{"compound": "AlN: AlN with 1 C added, and 1 Al and 2 N removed, in charge state +1, structure 61b918", "method": "PBEsol", "energy from the start [eV]": 0.50}
{"compound": "Si: the Si(001) surface with 2 Sn and 1 H added, structure f11c4a", "method": "PBEsol", "energy from the start [eV]": -0.65}
{"compound": "ZrO2: monoclinic ZrO2 with 1 H added, in charge state +1, structure c8299c", "method": "PBEsol", "energy from the start [eV]": -0.69}
{"compound": "HfO2: polar orthorhombic HfO2 with 1 N and 3 H added, and 1 O removed, in charge state −1, structure ccfd73", "method": "r2SCAN meta-GGA", "energy from the start [eV]": -1.30}
{"compound": "MgO: MgO with 3 N added, in charge state +1, structure 30c75d", "method": "PBEsol", "energy from the start [eV]": -4.29}
{"compound": "GaN: GaN with 1 In, 2 N and 1 Si added, and 2 Ga removed, in charge state +1, structure 65f262", "method": "PBEsol", "energy from the start [eV]": 0.50}
{"compound": "In2O3: In2O3 with 2 Sn added and 3 In removed, in charge state −1, structure 4584dd", "method": "r2SCAN meta-GGA", "energy from the start [eV]": -0.44}
{"compound": "Al2O3: α-Al2O3 with 1 Hf added, and 1 Al and 2 O removed, in charge state +1, structure 336498", "method": "PBEsol", "energy from the start [eV]": 0.33}
{"compound": "SiC: 4H-SiC with 3 C added and 1 Si removed, structure 03d1a6", "method": "PBEsol", "energy from the start [eV]": -2.81}
{"compound": "Ru: the Ru(0001) surface with 1 Cu, 1 O and 1 H added, structure 76e4b6", "method": "PBEsol", "energy from the start [eV]": -2.20}
{"compound": "SiO2: α-quartz with 2 O and 2 H added, structure 67da8b", "method": "r2SCAN meta-GGA", "energy from the start [eV]": -0.19}
{"compound": "TiN: the TiN(001) surface with 1 N, 1 Si and 1 Ti added, structure aa2dc4", "method": "r2SCAN meta-GGA", "energy from the start [eV]": -4.41}